When a Pd interstitial defect (Pdᵢ) in rutile (TiO₂) is calculated with HSE06 (remark: a lower state may be missing; a charge may not be stable; this method missed its lab check on levels), the zero phonon line (hole capture at charge +3) is 1.91 eV, the relaxation energy (hole capture at charge +3) is 1.17 eV, the mean phonon energy (hole capture at charge +3) is 67 meV, the lower bound on the Huang Rhys factor (hole capture at charge +3) is 17.5, the classical barrier to nonradiative capture (hole capture at charge +3) is 0.12 eV and the emission peak if radiative (hole capture at charge +3) is 0.74 eV.